Calculated properties

[HSE06] Ba1 Co1 Nb2 O8 (space group No. 2): theoretical bandgap = 3.0 eV
[r²SCAN] Au5 Ga1 Sn1 (space group No. 123): theoretical bandgap = 0.0 eV